Computed values

Q: What does r2SCAN meta-GGA give for As substituting for S in Cu2B2SSe3 (space group C2) (1 in 4) (remark: doubtful: the moment doesn't fit the electron count, so bands are partly filled on this k-mesh)?
A: The net spin magnetic moment per cell is 0.889 μB and the largest local magnetic moment (spin contribution) is 0.131 μB.

Task: estimate the DFT (PBEsol) result for a neutral Al monovacancy in johachidolite CaAlB₃O₇ (48-atom cell).
Answer: net spin magnetic moment per cell 3 μB and largest local magnetic moment (spin contribution) 0.496 μB

Task: estimate the r2SCAN meta-GGA result for a substitutional S impurity at the O site in GeCu₂O₄ (space group C2/c) (1 in 16).
Answer: net spin magnetic moment per cell 0.000 μB and largest local magnetic moment (spin contribution) 0.680 μB

Q: What does r2SCAN+D3(BJ)-ATM give for a substitutional Sc impurity at the Sr site (8-fold site) in strontium hafnate (space group Cmcm) (1 in 8)?
A: The net spin magnetic moment per cell is 1 μB and the largest local magnetic moment (spin contribution) is 0.592 μB.

Q: What does r2SCAN meta-GGA give for a substitutional Ga impurity at the Si site in zircon (ZrSiO₄) (1 in 6)?
A: The net spin magnetic moment per cell is 0.917 μB and the largest local magnetic moment (spin contribution) is 0.094 μB.

Q: What does DFT (PBEsol) give for a neutral native Cl interstitial in AgTl₂CrCl₆ (space group C2/m) (30-atom cell)?
A: The net spin magnetic moment per cell is 8 μB and the largest local magnetic moment (spin contribution) is 2.543 μB.

Q: What does r2SCAN meta-GGA give for a neutral I monovacancy (site 2 of 2) in CuGaCl₂I₂ (space group P1) (36-atom cell)?
A: The net spin magnetic moment per cell is 1 μB and the largest local magnetic moment (spin contribution) is 0.242 μB.

Task: estimate the AK13 result for Nb substituting for Sn in ZnSnSb2 (space group I-42d) (1 in 8) (remark: doubtful: the moment doesn't fit the electron count, so bands are partly filled on this k-mesh).
Answer: net spin magnetic moment per cell 1.25 μB and largest local magnetic moment (spin contribution) 1.389 μB

Q: What does BLYP give for a substitutional Ag impurity at the vanadium site in TaVO₅ (space group Pnma) (1 in 4) (remark: doubtful: the run may have ended in a false, metastable or unconverged electronic or spin state)?
A: The net spin magnetic moment per cell is 0.000 μB and the largest local magnetic moment (spin contribution) is 0.053 μB.

Q: What does DFT-LDA give for a substitutional Sb impurity at the Ge site in Li₂SnGeS₄ (space group Cm) (1 in 4)?
A: The net spin magnetic moment per cell is 0.999 μB and the largest local magnetic moment (spin contribution) is 0.142 μB.

Task: estimate the DFT (PBEsol) result for a substitutional Ga impurity at the Ge site in CuInGeO₄ (space group Cc) (1 in 4).
Answer: net spin magnetic moment per cell 1 μB and largest local magnetic moment (spin contribution) 0.252 μB

Q: What does r2SCAN+rVV10 give for Te substituting for V in alpha-Cu3V2O8 (space group P-1) (1 in 4)?
A: The net spin magnetic moment per cell is 5 μB and the largest local magnetic moment (spin contribution) is 0.659 μB.